crystal; space group; system; theory; remark; result
In₃Sn(PF₆)₃Cl₂; P1, #1; -; r²SCAN+rVV10; -; volume 17 Å³ per atom
TiFe₄CoAl₂; R3m, #160; -; DFT (r2SCAN); -; "shear modulus 36 GPa; Young's modulus 100 GPa"
TiSi₃₉C₄₀ (10-1) surface; Pm, #6; -; DFT (r2SCAN); may be polar; surface energy 3.9 J/m²
DyScS3; Pnma; (121) surface; DFT (r2SCAN); -; surface energy 0.7 J/m²
Ca₂CuTa₃N₆; R-3m, #166; -; r²SCAN+rVV10; -; volume 12 Å³ per atom
CsRbHfWB2O9; Cc; -; DFT (r2SCAN); -; energy of formation -2.7 eV per atom
Ba₂HfS₄; I4/mmm, #139; -; r²SCAN+rVV10; -; volume 27 Å³ per atom
NdSbTe₄; P4/nmm, #129; -; optB86b-vdW; -; energy of formation -0.7 eV per atom